Computed values

r2SCAN+rVV10 predicts that a two-dimensional crystal of S2Zr (two monolayers stacked with a 180° twist, sulfur above zirconium) has a VBM depth below vacuum of 6.72 eV.
PBE+D3(BJ) predicts that a two-dimensional crystal of SSeW (parallel-stacked bilayer with S in the hollow position) (remark: doubtful) has a VBM depth below vacuum of 4.26 eV.
rev-vdW-DF2 predicts that a two-dimensional crystal of MoTe2 (2L, parallel orientation, Te eclipsing Te) has a VBM depth below vacuum of 5.10 eV.
rev-vdW-DF2 predicts that a two-dimensional crystal of Sb2SnTe4 has a VBM depth below vacuum of 5.11 eV.